Calculated properties

1. monoclinic magnesium metavanadate [C2/c]: PBEsol+U computed widest gap near the Fermi level 3.067 eV, computed gap between filled and empty levels 3.067 eV
2. (11-20) trigonal Na2Nb2Se3S surface [P3m1], 7.0 Å thick film: r2SCAN computed band gap 0.0 eV
3. Sn2OF2 [C2/m], neutral Sn vacancy (3-fold site), 30-atom cell, from the pure elements: HSE06 (remark: doubtful: it includes the strain energy of another functional's geometry) formation energy 2.6 eV
4. tetragonal Zr3ZnIn2 [P4/mmm], substitutional silver impurity at the indium site, sublattice concentration 1/18: r2SCAN+rVV10 density of states within about 0.4 eV of the Fermi level 0.720 states/eV per atom
5. monoclinic Ti3VZnAlC2 [Cm]: PBEsol volume 13 Å³ per atom
6. tetragonal Ca2Ni3AlSi4 [P-4m2], neutral vacant nickel site (5-fold site), 30 atoms per supercell, pure elements as reference: r2SCAN formation energy 1.9 eV
7. monoclinic ordered InP0.4Sb0.6 [Cm]: r2SCANh computed widest gap near the Fermi level 0.203 eV, computed gap between filled and empty levels 0.203 eV
8. (100) orthorhombic Rb2GeClBr3 surface [Immm], 7.8 Å thick film: r2SCAN electron affinity 3.1 eV
9. Ir7Ni [Fm-3m], Zn substituting for Ni, 1 in 4: HSE06 (remark: doubtful: it includes the strain energy of another functional's geometry) substitution energy -0.4 eV
10. trigonal Li3SmBi2 [P-3m1]: PBEsol+SOC magnetic moment 0.9 μB per atom
11. (10-10) trigonal KFeMo2O8 surface [P-3m1], 9.8 Å thick film: r2SCAN+rVV10 (remark: doubtful: it includes the strain energy of another functional's geometry) surface energy 1.8 J/m²
12. LiAlP2S6, Se substituting for P in a sheet, 1 in 8: SevenNet-l3i5+D3(BJ) (machine-learned potential) substitution energy 2.4 eV
13. (11-20) hexagonal RuNi2Cu surface [P-6m2], 5.1 Å thick film: HSE06 magnetic moment 0.9 μB per atom
14. rhombohedral Mg2RhAl3 [R-3m]: PBEsol+DMFT largest lasting moment of a d shell in the paramagnet 0.036 μB, largest instantaneous moment of a d shell 1.049 μB
15. Ba3Pd2Zn4 [C2/m], Mg substituting for Zn (next to 1 Pd and 2 Zn), 1 in 12: HSE12s density of states within about 0.4 eV of the Fermi level 0.560 states/eV per atom
16. CdZn4S5 [Cm], neutral Cd interstitial, 30-atom cell: DD-r2SCANH computed gap between filled and empty levels 1.859 eV